DFT results

Q: What does PET-MAD, on structures that it relaxed and DFT didn't give for B1 HfC(100) (remark: on (100), O next to Hf, H to C and Hf)?
A: The barrier to splitting adsorbed H2O by a learned potential, which relaxed the structures is 0.31 eV and the transition-state energy for splitting H2O by a learned potential, which relaxed the structures is -0.35 eV.

Task: estimate the r²SCAN result for Fe3Pd (space group P4/nmm).
Answer: magnetic moment 2.3 μB/atom

Q: What does r²SCAN+rVV10 give for Sr4SnO6 (space group R-3c, rhombohedral)?
A: The bulk modulus is 101 GPa.

Q: What does RPBE give for Pd6AsS(111) (space group P21/m, monoclinic)?
A: The adsorption energy of H by RPBE is -0.17 eV.